Computed values

* Cd1 Cl2 (R-3m, no. 166), biaxially strained by +1.5% in the (0001) plane: PBE+D4 energy relative to the unstrained cell 2.239 meV/atom, mean in-plane stress, positive in tension 0.937 GPa
* La2 O6 Pb1 Zr1 (I-42m, no. 121): DFT (PBE) (remark: doubtful: it includes the strain energy of another functional's geometry) formation energy -2.4 eV/atom
* Br1 Cl2 K3 (P-6m2, no. 187): HSE06@PBE calculated band gap 5.4 eV
* Re1 S4 V1, freestanding sheet, +2% in-plane biaxial strain: LDA (VWN) electron effective mass 0.50 m_e
* Bi3SbSTe5 (P1): PBE+D3(BJ) (remark: doubtful: it relaxed to a cell whose proportions differ from the given one's by over 8%) formation energy -0.2 eV/atom
* Pb2SSe (P4/mmm): BLYP lowest optical phonon at the zone centre (negative if imaginary) -64.68 cm⁻¹
* Ge2 Pd1 Si2 Ti3 (Pm, no. 6): DFT (PBEsol) volume 16 Å³/atom
* H6 Na3 Nb1 O7 (R3, no. 146): MACE-MPA-0 (machine-learned potential) lowest optical phonon at the zone centre (negative if imaginary) 112.7 cm⁻¹
* InGaO3 (Cm), +3% uniaxial strain along [001], other dimensions held: DFT (PBEsol) mean distance to the nearest neighbour 1.970 Å, shortest distance from Ga to its first shell of neighbours 1.876 Å, longest distance from Ga to its first shell of neighbours 2.115 Å
* Mo1 S4 W1, freestanding sheet: DFT (PBE) ionization potential 5.6 eV
* Na6 O1 S5 (P31m, no. 157), biaxially strained by +1.2% in the (0001) plane: PET-OMAD-S (machine-learned potential) energy relative to the unstrained cell 1.147 meV/atom, mean in-plane stress, positive in tension 0.741 GPa
* Al1 Cu2 O4 Sc1 (C2/m, no. 12): PBE+U (remark: doubtful) hole mass (harmonic mean over directions) 3.810 m_e
* IrPd3GeSi3 (Pm): r2SCAN meta-GGA density of states within about 0.2 eV of the Fermi level 0.215 states/eV per atom
* Al4 As1 Sb3 (P-4m2, no. 115): r2SCAN meta-GGA electron effective mass 0.18 m_e
* Ba2 Cu2 In1 La1 O7 (Pmm2, no. 25): MACE-MPA-0 (machine-learned potential) volume 15 Å³/atom
* hexagonal close-packed Ru, strained +1.12% in shear between [0001] and [1-100]: MACE-MPA-0 (machine-learned potential) (remark: without LO-TO splitting) highest zone-center phonon 203 cm-1